Simulation summary

formula	symmetry	case	theory	remark	result	experiment
SrBiFeTiO₆	R3	-	r²SCAN+U	-	one-dimensional rms displacement of Sr atoms at 0 K 0.041 Å; one-dimensional rms displacement of Bi atoms at 0 K 0.032 Å; one-dimensional rms displacement of Fe atoms at 0 K 0.039 Å; one-dimensional rms displacement of Ti atoms at 0 K 0.038 Å; one-dimensional rms displacement of O atoms at 0 K 0.058 Å	-
Ag₂TiF₆	P4₂/mnm	Nb substitutional on Ti, in the growth that favours it most	r²SCAN with HSE06 band edges	further charges may be stable	formation energy ΔEf with the Fermi level at the center of the bandgap 1.04 eV	-
Ca₄Pu₃ZrN₈	R3̄m	-	r²SCAN	-	Pu 6d-band center vs. VBM (occupied states) -3.31 eV; Pu 5f-band center vs. VBM (occupied states) -1.48 eV; Zr 4d-band center vs. VBM (occupied states) -3.20 eV	-
chalcopyrite AgGaSe2	I-42d	on the r2SCAN structure	G0W0@r²SCAN	-	computed smallest valence-to-conduction band separation at the same k-point 1.66 eV	band gap 1.83 eV (direct)
CrOCl	Pmmn	-	r²SCAN + SOC	-	Cr orbital magnetic moment (spin quantization axis along a) -0.021 μ_B	-
Sc₃Ir₂In₃	P6̄2m	Ir-193 Mossbauer data	r²SCAN	-	ΔEQ(Ir) 2.64 mm/s; iridium electric field gradient (Vzz) 17.1 ×10²¹ V/m²; EFG asymmetry parameter η at the Ir site 0.00	-
La6Au2PN	P21/c	197Au Mössbauer spectrum	r²SCAN+rVV10	-	ΔEQ(Au) 1.76 mm/s; gold electric field gradient (Vzz) 14.6 ×10²¹ V/m²; EFG asymmetry parameter η at the Au site 0.93	-
Zn(0001) coating on Al₂O₃(100) (β-gallia type)	-	-	r²SCAN+rVV10	-	metal–substrate distance 3.05 Å	-
Ba₂Ag₂ZnO₂Se₂	Cmce	-	HSE06 + SOC	-	intrinsic thermopower at 900 K -653 μV K⁻¹	-
Ge₇Si₂₅	P1	-	r²SCAN + SOC	The undoped crystal's own electrons and holes change the coefficient by 10 μV/K or more up to 10¹⁹ per cm³ at 900 K, and the second set's often at heavier doping and lower temperature too. Those values hang on the gap, and on giving electrons and holes the same relaxation time. r2SCAN usually makes a gap too narrow. HSE06 gives these bands a gap of 1.04 eV	intrinsic conductivity per unit relaxation time (σ/τ) along the best-conducting principal axis at room temperature 3.9e-06 ×10¹⁸ per Ω m s; undoped electrical conductivity normalised by relaxation time τ (second principal axis, 300 K) 3.9e-06 ×10¹⁸ per Ω m s	-
Ca2Ni7P4	Pmn21	-	r²SCAN	-	lowest volume plasmon energy Ep 17.93 eV; hyperbolic bandwidth 0.00 eV	-
SrMg₂PtSn	I4mm	-	r²SCAN	-	platinum electric field gradient (Vzz) -12.7 ×10²¹ V/m²; EFG asymmetry parameter η at the Pt site 0.00	-
Ca₂CoRuO₆	P1̄	-	r²SCAN+U	-	pressure derivative of the band gap 5.1 meV/GPa; computed V(dE_g/dV) -0.86 eV; computed aV (lowest direct gap) -0.66 eV; fractional change in magnetic moment per fractional change in volume 0.24; B 168 GPa	-
BaSr₂Mg₂	Cmcm	-	r²SCAN	-	N_5d(EF) of Ba in states/(eV·Ba atom) 0.74; N_4d(EF) of Sr in states/(eV·Sr atom) 0.67	-
La4NiAu	P21/m	-	r²SCAN	-	EFG asymmetry parameter η at the Ni site 0.42; gold electric field gradient (Vzz) 24.6 ×10²¹ V/m²; EFG asymmetry parameter η at the Au site 0.57	-
CaYB	Cmcm	-	r²SCAN	-	worst-axis ρ0λ 216 ×10⁻¹⁶ Ω m²	-